- MgIn5Se8 (I-4m2), neutral Se self-interstitial (Se_i), 28-atom cell, μ_i = μ_i(pure element): PET-OMAD-S (machine-learned potential) E_form 1.04 eV
- Zn2Pt3Si (R-3m): DFT-PBEsol incompressibility 186 GPa
- BaSrRhO3(100) (C2/m), thickness t = 19.6 Å: DFT-PBEsol vacuum work function 2.20 eV
- Sr2Ag2PBi (P3m1), (11-20) surface, 4.6 Å film: N12 theoretical energy gap 0.72 eV
- Cu2CrS4, Fe incorporated on the Cu sublattice (Fe_Cu) in a sheet, 1 out of 8: r2SCAN+rVV10 (remark: doubtful) cell spin magnetic moment 3 μ_B, largest on-site spin moment 3.105 μ_B
- Ba4NaAgLi2Te4F4 (I-42m): DFT-PBEsol theoretical energy gap 2.41 eV
- Ta3Ir5 (Cmmm), neutral Ta monovacancy (V_Ta) (next to 10 Ir and 2 Ta), Ir-rich case, periodic cell with 32 atoms: BEEF-vdW (remark: doubtful: it includes the strain energy of another functional's geometry) E_form 0.99 eV
- Ca3Pd9B2Ge (P-3), Sc incorporated on the Ca sublattice (Sc_Ca) (12-fold site), 1 out of 9: DFT-PBEsol substitution energy E_sub -0.83 eV